Computed values

| Crystal | Space group | Case | Method | Remark | Result |
|---|---|---|---|---|---|
| F atom loss from gaseous HfHF to form HfH | - | - | r2SCAN-D4//ωB97X-D3(BJ) | not checked against measurements | BDE(0 K) 6.91 eV |
| MgO | Fm-3m | B on Mg's site next to a vacancy of Mg, in its lowest form at each charge | DD-r2SCAN | not checked against measurements | min eig(P$_{ij}$), elastic dipole tensor, q = -1, E$_{F}$ − E$_{VBM}$ = 0 (positive for expansion) -3.2 eV; second-largest principal value of the elastic dipole tensor P$_{ij}$ at q = -1 with the Fermi level at the valence band edge (positive sign for expansion) 0.4 eV; largest principal value of the elastic dipole tensor in charge state -1 with the Fermi level at the VBM (positive for lattice expansion) 8.1 eV |